Calculations on the (11-20) surface plane of PdNi5 in #187 (slab thickness = 7.6 Å) with DFT (PBEsol) yield a net magnetic moment μ of 0.64 μB per atom.
With r²SCAN+rVV10, we obtain for the (10-10) surface plane of Rh2Co in #164 (slab thickness = 6.8 Å) a net magnetic moment μ of 1.10 μB per atom.